r2SCAN gives an H interstitial in amorphous In-Ga-Sn-Zn-O with atomic ratio In:Ga:Sn:Zn = 2:1:1:2 (145-atom model no. 6) (remark: a learned potential made the glass; not checked against measurements) a mean energy over all O sites, relative to the most stable form found (charge +1) of 1.09 eV and a standard deviation of the energy over all O sites (charge +1) of 0.39 eV.
r2SCAN gives H_i in a-In-Ge-O (In:Ge = 5:1) (155-atom model no. 4) (remark: a learned potential made the glass; not checked against measurements) a mean energy over all O sites, relative to the most stable form found (charge +1) of 0.84 eV and a standard deviation of the energy over all O sites (charge +1) of 0.45 eV.
r2SCAN predicts that interstitial H in amorphous Sn-Zn oxide (Sn:Zn = 1:1) (155-atom sample no. 3) (remark: a learned potential made the glass; not checked against measurements) has a mean energy over all O sites, relative to the most stable form found (charge +1) of 0.66 eV and a standard deviation of the energy over all O sites (charge +1) of 0.32 eV.